First-principles data

Ti5Te4 (space group I4/m, No. 87) | r2SCAN+SOC | density of states within about 0.2 eV of the Fermi energy: 0.724 states/eV per atom
AlPt6Y2, (001)-oriented film, ≈12-Å-thick layer, indices in the ordered crystal's lattice basis | MS1 | density of states within about 0.2 eV of the Fermi energy: 0.451 states/eV per atom
PtRu6 (space group R-3m, No. 166), (10-11) slab, film 9.3 angstroms in thickness | SCAN+rVV10 | density of states within about 0.2 eV of the Fermi energy: 1.318 states/eV per atom
VMo2O6 (space group P42/mnm, No. 136), (001) slab, film 4.2 angstroms in thickness | GGA-PBEsol | density of states within about 0.2 eV of the Fermi energy: 0.438 states/eV per atom | spin polarization near the Fermi level: -23.34 % | maximum local spin moment: 0.391 Bohr magnetons
Cr5Fe3 (space group Cmmm), (010) surface, 9.9 Å film | r²SCAN (remark: doubtful) | density of states within about 0.2 eV of the Fermi energy: 0.644 states/eV per atom | spin polarization near the Fermi level: -30.57 % | maximum local spin moment: 3.043 Bohr magnetons
Fe7Mn (space group I4/mmm, No. 139), (100) slab, film 7.9 angstroms in thickness | HSE | density of states within about 0.2 eV of the Fermi energy: 0.402 states/eV per atom | spin polarization near the Fermi level: -65.05 % | maximum local spin moment: 3.864 Bohr magnetons
MoP2 (space group Cmc21, No. 36), (100) slab, film 6.2 angstroms in thickness | HSE | density of states within about 0.2 eV of the Fermi energy: 0.441 states/eV per atom
Ni5Pd2Pt2 (space group C2/m, No. 12), (100) slab, film 10.4 angstroms in thickness | r²SCAN | density of states within about 0.2 eV of the Fermi energy: 0.953 states/eV per atom | spin polarization near the Fermi level: -69.05 % | maximum local spin moment: 1.022 Bohr magnetons
Ga2NiCa (space group Cmcm, No. 63), (110) slab, film 11.2 angstroms in thickness | r²SCAN | density of states within about 0.2 eV of the Fermi energy: 0.473 states/eV per atom
Mn3Nb2Ti (space group P4/mmm, No. 123), (110) slab, film 6.4 angstroms in thickness | AM05 | density of states within about 0.2 eV of the Fermi energy: 1.060 states/eV per atom | spin polarization near the Fermi level: -38.34 % | maximum local spin moment: 1.690 Bohr magnetons
Zn2IrSr (space group P63/mmc, No. 194), (10-10) slab, film 7.4 angstroms in thickness | r2SCAN+D3(BJ) (remark: doubtful) | density of states within about 0.2 eV of the Fermi energy: 0.346 states/eV per atom
ZnCo2Si, (110)-oriented film, ≈11-Å-thick layer, indices in the ordered crystal's lattice basis | r2SCAN-L | density of states within about 0.2 eV of the Fermi energy: 0.716 states/eV per atom
Sn5Mg (space group P-62m, No. 189), (10-10) slab, film 4.9 angstroms in thickness | BEEF-vdW (remark: doubtful) | density of states within about 0.2 eV of the Fermi energy: 0.771 states/eV per atom
In4GeS3 (space group Pmmn, No. 59), (100) slab, film 8.3 angstroms in thickness | r²SCAN | density of states within about 0.2 eV of the Fermi energy: 0.396 states/eV per atom
Ti4GaC2S (space group P-6m2), (11-20) surface, 4.7 Å film | r²SCAN | density of states within about 0.2 eV of the Fermi energy: 0.622 states/eV per atom
Cu2Pt, (001)-oriented film, ~11 Å thick | GGA-PBEsol | density of states within about 0.2 eV of the Fermi energy: 0.480 states/eV per atom